When TlVN2 in Fd-3m is calculated with GGA-PBEsol (remark: doubtful), the hole eff. mass (directional harmonic avg.) is 0.271 m_0. We ran MGGAC on Ga4PAsSb2 in I-42m and found that its hole eff. mass (directional harmonic avg.) is 0.197 m_0. We ran r²SCAN+D3(BJ) on carbon dioxide (CO2) in P4_2/mnm (remark: doubtful) and found that its hole eff. mass (directional harmonic avg.) is 3.394 m_0. When KLiSn4Cl10 in I422 (at 3 gigapascals) is calculated with revTPSS, the hole eff. mass (directional harmonic avg.) is 1.006 m_0. When B8P6SbAs in Amm2 (-3.6% [001] uniaxial strain) is calculated with GLLB-SC, the hole eff. mass (directional harmonic avg.) is 0.353 m_0. When Cs2AuAs in Cmcm is calculated with SG4, the hole eff. mass (directional harmonic avg.) is 0.831 m_0. We ran GGA-PBEsol on B5AlN4P2 in R3 (-1% equibiaxial strain in (0001)) and found that its hole eff. mass (directional harmonic avg.) is 0.750 m_0, its E_strain is 3.594 meV/atom and its mean in-plane stress (negative in compression) is -6.651 GPa. When Na4HgP2 in R-3m (+1.5% [0001] uniaxial strain) is calculated with PBEsol+D3(BJ), the hole eff. mass (directional harmonic avg.) is 0.733 m_0. We ran r²SCAN+rVV10 on C10H6O6 in C2/c (at 6 gigapascals) and found that its hole eff. mass (directional harmonic avg.) is 1.431 m_0. When RaBi2O6 in P-31m is calculated with MS-PBEl, the hole eff. mass (directional harmonic avg.) is 2.023 m_0. We ran GGA-PBEsol on Sr2B2SiO7 in P-42_1m (remark: doubtful) and found that its hole eff. mass (directional harmonic avg.) is 4.828 m_0. We ran GGA-PBEsol on Na2NiO2 in Immm and found that its hole eff. mass (directional harmonic avg.) is 3.494 m_0.